Calculated properties

crystal & space group & system & theory & smallest-magnitude principal value of the ¹⁷O hyperfine tensor [MHz] & intermediate-magnitude principal value of the ¹⁷O hyperfine tensor [MHz] & largest-magnitude principal value of the ¹⁷O hyperfine tensor [MHz] & core correction A$_{1c}$ to the ¹⁷O Fermi-contact hyperfine coupling [MHz] \\
\hline
monoclinic HfO$_2$ & P2$_1$/c & palladium on the hafnium site, charge -1, spin 1/2, about C1 symmetry, nucleus: O with 3 Hf at 2.07 to 2.18 Å and 1 Pd at 2.24 Å, 2.24 Å from the atom with the most spin & HSE & -56.2 & -56.3 & -105 & 12.7 \\
alpha-Al$_2$O$_3$ & R-3c & silver on the aluminum site, charge +1, spin 1/2, about C1 symmetry, nucleus: O with 3 Al at 1.91 to 2.06 Å and 1 Ag at 2.00 Å, 2.0 Å from the atom with the most spin & HSE & -5.53 & -5.59 & -26.6 & 5.27 \\